Simulation summary

When the band of the twist of SiH2 bonded to two Ge (one mode per cell) at the reacting site before the step SiH2* → Si* + H2(g) (bridging the two atoms of one dimer (Ge and Ge)) on otherwise H-covered Si(001)-2×1 whose top layer is Ge (2.4 nm² cell) is calculated with DFT (PBEsol) (remark: not checked against measurements; rough, from few k-points), the integrated IR absorption intensity per cell, summed over both in-plane polarisations is 0.0 km/mol.

We ran transition-state theory with Eckart tunneling on CCSD(T)//ωB97X-D3(BJ) on the vapor-phase conversion of TaH$_3$Br$_2$ and SiH$_4$ into TaH$_4$Br and SiH$_3$Br by exchange of ligands (remark: not checked against measurements; its basis overbinds saddles with such heavy atoms, so the barrier is probably too low) and found that its log₁₀ of the rate coefficient in cm³ molecule⁻¹ s⁻¹ at 100 °C in the high-pressure limit is -27.4, its log₁₀ of the rate coefficient in cm³ molecule⁻¹ s⁻¹ at 200 °C in the high-pressure limit is -23.4, its log₁₀ of the rate coefficient in cm³ molecule⁻¹ s⁻¹ at 300 °C in the high-pressure limit is -21.1 and its log₁₀ of the rate coefficient in cm³ molecule⁻¹ s⁻¹ at 400 °C in the high-pressure limit is -20.0.

When an O atom (neighbours Ga at 1.98 Å (which has 5 O), In at 2.08 Å (5 O), In at 2.24 Å (6 O), Zn at 2.30 Å (5 O)) in amorphous InGaZnO4 of low density (5.53 g/cm³) (defect-free, quenched sample 7, 1 eV broadening, energy scale calibrated to ZnO's measured peak) is calculated with LAK with a full core hole on r2SCAN geometries (remark: not checked against measurements; a learned potential made the glass), the O K-edge XANES peak cross-section (only peak) is 1.28 Mb.

When a surface Zn atom (bonded to 2 O and F, and to I of the adsorbate; 1.1 Å below the adsorbate-free surface's top heavy atom) beside reacted SiH2I2 (split into FH2ISi (with F from the slab, with no bond to the surface) and I (on Zn)) on fluorinated wurtzite ZnO(10$\bar{1}$0) with 11.9 F per nm² (coverage 0.75 per nm²) is calculated with r2SCAN on r2SCAN+rVV10 geometries (remark: the surface is metastable, as it has a lower form; other products may be lower), the ground-state Bader charge of Zn is 1.21 e and the Bader charge on Zn in the core-hole state, including the charge of the hole is 1.73 e.

We ran r2SCAN ΔSCF on r2SCAN+rVV10 geometries on a C atom (in CHF2; bonded to H and 2 F, and to O of the surface) of reacted CF2 (turned into CHF2 (with H from the slab, on Hf and O)) on amorphous HfO2 with 6.7 OH per nm² (coverage 0.84 per nm²) (remark: its lab check passed, but had no case like this; one small patch, and a learned potential made the glass; other products may be lower) and found that its C 1s binding energy (referenced to the vacuum level of the adsorbate-free surface, calibrated to one measured line) is 295.07 eV.

We ran r2SCAN+rVV10 on RuCp2 adsorbed on a free monolayer of MoSe2 (coverage 0.66 per nm², intact) and found that its shortest nonbonded H···Se distance between adsorbate H and surface Se is 2.93 angstrom.

We ran r2SCAN meta-GGA on As-doped CdTe (F-43m, 9.0×10²⁰ cm⁻³, 6.25% of Te sites substituted) (periodic array of neutral dopants, at the undoped r2SCAN+rVV10 lattice, no spin-orbit coupling) (remark: not checked against measurements) and found that its penetration of the Fermi level into the valence band is 0.174 eV and its conduction band edge energy measured from the Fermi level is 1.286 eV.

We ran rev-vdW-DF2 on the band of the umbrella of CH3 bonded to Si (3 modes per cell) at the reacting site after the step SiMe3(NMe2) → SiMe3* + NMe2* on clean Cu(110) (1.1 nm² cell) (remark: not checked against measurements; the product may have lower forms) and found that its infrared intensity per cell for polarization perpendicular to the surface is 0.2 km/mol.

We ran RPBE on a single Cl adatom on Mg(0001) (remark: not checked against measurements) and found that its energy of adsorption from the free atom (negative for stable adsorption) is -3.798 eV.

When aqueous [Ge(H3SiO4)2(OH)4]²⁻ (octahedral, singlet, ligand bound by 2 O, protonated at O ×6; ligand, in any protonation state: silicate) is calculated with B3LYP-D4/C-PCM with no outer waters, the harmonic wavenumber of the highest-frequency mode is 3819 1/cm.

We ran HISS on a vacancy on the oxygen sublattice paired with a gallium-for-aluminum substitution in alpha-Al$_2$O$_3$ in R$\bar{3}$c (net spin 1 μB at charge +1 and 0 μB at charge 0) (remark: one charge is never the lowest (negative U); such barriers missed their lab check, and real ones can be far lower) and found that its Marcus barrier for electron capture in charge state +1 is 1.63 eV, its classical activation energy for hole capture at charge 0, from the CC diagram is 0.69 eV and its hole capture barrier from Marcus theory (initial charge state 0) is 0.49 eV.

When a vacuum-separated Hf$_{0.5}$Zr$_{0.5}$O$_2$ ($\bar{1}$11) slab containing 6 cation layers and constructed from the monoclinic structure (space group P21/c) (Hf and Zr in alternate planes, with 2 H2O taken up on each face, doped with 1 Si for Hf per 44 Å² cell, dopants in the middle layers) is calculated with one-shot HSE06 on r2SCAN+rVV10 orbitals and geometries (remark: not checked against measurements), the E$_{sol}$ (α-cristobalite in, m-HfO$_2$ out) is 2.241 eV per Si.